Calculated properties

AlInMgO4 (R3m, no. 160), pressurized to 6 GPa / GGA-PBEsol / volume 10.8 Å³/atom
monoclinic copper germanium sulfide / GGA-PBE / volume 18.9 Å³/atom
Sc3Y2N5 (C2/m, no. 12) / GGA-PBEsol / volume 12.4 Å³/atom
Ir2CoHfSi4 (Pm, no. 6), biaxial ε∥ = +1.5%, (001) plane / GGA-PBEsol / volume 14.4 Å³/atom
In6P5As (C222), +3% biaxial strain in the (001) plane / GFN1-xTB (tight binding) / volume 27.4 Å³/atom
HfGeSi2O8 (Immm, no. 71) / GGA-PBEsol / volume 9.4 Å³/atom
Al10CuTa (R-3, no. 148) / GGA-PBEsol / volume 15.7 Å³/atom
Hf3N4 (I-43d), +2.4% biaxial strain in the (001) plane / GGA-PBEsol / volume 15.2 Å³/atom